Calculations on YCoAl2 (Cmcm, #63) with r2SCAN yield a spin polarization of the current (negative for minority spin) of 0.0 %, a minimum directional plasma frequency of 2.95 eV, an ωp (maximum over directions) of 4.21 eV, a resistivity–mean free path product of 13.7 10⁻¹⁶ Ω m², a ρλ along the best axis of 10.6 10⁻¹⁶ Ω m² and a resistivity × electron MFP, worst axis of 19.3 10⁻¹⁶ Ω m².
Calculations on Mo3Re (Fm-3m, #225) with r2SCAN yield a spin polarization of the current (negative for minority spin) of 0.0 %.
Calculations on NaW4O8 (I4/m, #87) with r2SCAN yield a spin polarization of the current (negative for minority spin) of 0.0 %, a minimum directional plasma frequency of 0.56 eV, an ωp (maximum over directions) of 2.87 eV, a resistivity–mean free path product of 46.9 10⁻¹⁶ Ω m², a ρλ along the best axis of 17.6 10⁻¹⁶ Ω m² and a resistivity × electron MFP, worst axis of 277.6 10⁻¹⁶ Ω m².
With r2SCAN+rVV10, we obtain for LiCaGe2 (Pnma) a spin polarization of the current (negative for minority spin) of 0.0 %, a √⟨v_F²⟩ of 4.48 10⁵ m/s, a minimum directional plasma frequency of 2.13 eV, a resistivity–mean free path product of 28.7 10⁻¹⁶ Ω m², a ρλ along the best axis of 17.4 10⁻¹⁶ Ω m² and a resistivity × electron MFP, worst axis of 47.8 10⁻¹⁶ Ω m².
With r2SCAN+rVV10, we obtain for HoAgSb2 (P4/nmm, #129) a spin polarization of the current (negative for minority spin) of 0.0 %, a √⟨v_F²⟩ of 8.47 10⁵ m/s, a minimum directional plasma frequency of 2.27 eV, a resistivity–mean free path product of 21.7 10⁻¹⁶ Ω m², a ρλ along the best axis of 16.4 10⁻¹⁶ Ω m² and a resistivity × electron MFP, worst axis of 60.8 10⁻¹⁶ Ω m².
Calculations on Ba5Sn3 (I4/mcm, #140) with r2SCAN yield a spin polarization of the current (negative for minority spin) of 0.0 %, a minimum directional plasma frequency of 0.53 eV, an ωp (maximum over directions) of 0.91 eV, a resistivity–mean free path product of 191.2 10⁻¹⁶ Ω m², a ρλ along the best axis of 152.1 10⁻¹⁶ Ω m² and a resistivity × electron MFP, worst axis of 393.1 10⁻¹⁶ Ω m².
With r2SCAN+rVV10, we obtain for CsP2 (P2_1/m, #11) a spin polarization of the current (negative for minority spin) of 0.0 %, a √⟨v_F²⟩ of 4.85 10⁵ m/s, a minimum directional plasma frequency of 0.22 eV, a resistivity–mean free path product of 74.5 10⁻¹⁶ Ω m², a ρλ along the best axis of 25.9 10⁻¹⁶ Ω m² and a largest principal plasma frequency of 3.24 eV.
Calculations on TaCuGa (Cmcm, #63) with r2SCAN yield a spin polarization of the current (negative for minority spin) of 0.0 %, a minimum directional plasma frequency of 2.16 eV, an ωp (maximum over directions) of 3.04 eV, a resistivity–mean free path product of 27.9 10⁻¹⁶ Ω m², a ρλ along the best axis of 20.2 10⁻¹⁶ Ω m² and a resistivity × electron MFP, worst axis of 36.2 10⁻¹⁶ Ω m².
Calculations on Li5Ir2PdPt2 (Amm2) with r2SCAN+rVV10 yield a spin polarization of the current (negative for minority spin) of 0.0 %, a √⟨v_F²⟩ of 5.86 10⁵ m/s, a minimum directional plasma frequency of 0.97 eV, a resistivity–mean free path product of 13.1 10⁻¹⁶ Ω m², a ρλ along the best axis of 8.2 10⁻¹⁶ Ω m² and a resistivity × electron MFP, worst axis of 196.1 10⁻¹⁶ Ω m².
Calculations on Li2PdH2 (I4/mmm, #139) with r2SCAN yield a spin polarization of the current (negative for minority spin) of 0.0 %.
Calculations on Ba2PdBiS (P6_3/mmc, #194) with r2SCAN yield a spin polarization of the current (negative for minority spin) of 0.0 %, a minimum directional plasma frequency of 0.17 eV, an ωp (maximum over directions) of 3.77 eV, a resistivity–mean free path product of 38.1 10⁻¹⁶ Ω m², a ρλ along the best axis of 25.4 10⁻¹⁶ Ω m² and a √⟨v_F²⟩ of 5.51 10⁵ m/s.
With r2SCAN, we obtain for LiRhGa2 (Fm-3m) a spin polarization of the current (negative for minority spin) of 0.0 %.
Calculations on cubic BaPtAs with r2SCAN yield a spin polarization of the current (negative for minority spin) of 0.0 %.
With PBEsol, we obtain for Hf3H2S2 (R-3m, #166) a spin polarization of the current (negative for minority spin) of 0.0 %.
With r2SCAN+rVV10, we obtain for ordered CuTe0.25S0.75 (P-3m1, #164) a spin polarization of the current (negative for minority spin) of 0.0 %, a √⟨v_F²⟩ of 4.17 10⁵ m/s, a minimum directional plasma frequency of 2.52 eV, a resistivity–mean free path product of 16.4 10⁻¹⁶ Ω m², a ρλ along the best axis of 13.2 10⁻¹⁶ Ω m² and a resistivity × electron MFP, worst axis of 32.1 10⁻¹⁶ Ω m².
Calculations on BaTc3As3 (P6_3/m, #176) with r2SCAN+rVV10 yield a spin polarization of the current (negative for minority spin) of 0.0 %, a √⟨v_F²⟩ of 2.64 10⁵ m/s, a minimum directional plasma frequency of 1.59 eV, a resistivity–mean free path product of 23.7 10⁻¹⁶ Ω m², a ρλ along the best axis of 12.0 10⁻¹⁶ Ω m² and a resistivity × electron MFP, worst axis of 46.2 10⁻¹⁶ Ω m².